tetragonal CaHfTiPt2 (I-4m2, tetragonal)
functional: hybrid DFT (HSE06)
C33: 158.0 GPa
C44: 35.31 GPa
Poisson's ratio (Hill): 0.345
aggregate compressional wave velocity VP: 4.133 km/s
vt (polycrystal): 2.009 km/s
Debye temperature from elastic constants: 242.0 K